ordered Ga0.2Al0.8P (space group Imm2, No. 44); DFT (LDA) (remark: doubtful); effective mass of electrons: 0.32 m₀
Bi2PbTiO6 (space group Pmm2, No. 25); DFT (PBE); effective mass of electrons: 0.61 m₀
ordered Hg0.375Zn0.625S (space group P3m1, No. 156); AM05; effective mass of electrons: 0.10 m₀
LiCuS (space group P-42m, No. 111); DFT (r2SCAN); effective mass of electrons: 0.19 m₀